DFT results

Task: estimate the rev-vdW-DF2//r²SCAN+rVV10 result for the reaction SiMe2(NMe2)2 → C6H17N2Si* + H* (by C-H scission; SiMe2(NMe2)2 = bis(dimethylamino)dimethylsilane) on bare Ru(0001) (1.01 nm² cell) (remark: not checked against measurements).
Answer: reaction energy (from the separated reactants to the adsorbed products, with the surface annealed) -2.23 eV